Task: estimate the MACE-MPA-0 (machine-learned potential) result for TeSe₃ (Fmmm).
Answer: energy relative to the ordered Cmmm structure 12.95 meV atom⁻¹